DFT results

Sc4CoZn3 [P4/mmm] by r²SCAN → width of the hyperbolic range of photon energy 0.00 eV, chroma C* 1, lightness L* 72.1, redness a* 1, yellowness b* -1, least plasma energy over polarisations 2.49 eV
C15 ScFe2 by r²SCAN → width of the hyperbolic range of photon energy 0.00 eV, chroma C* 6, lightness L* 81, redness a* 3, yellowness b* 6, least plasma energy over polarisations 3.59 eV
Th3Si2 [P4/mbm] by r²SCAN → width of the hyperbolic range of photon energy 0.00 eV, chroma C* 4, lightness L* 83, redness a* 0.00, yellowness b* 4, least plasma energy over polarisations 2.73 eV
cubic strontium nickelate (SrNiO3) [Pm-3m] by r²SCAN → width of the hyperbolic range of photon energy 0.00 eV, chroma C* 26, lightness L* 78, redness a* -2, yellowness b* 26, least plasma energy over polarisations 4.02 eV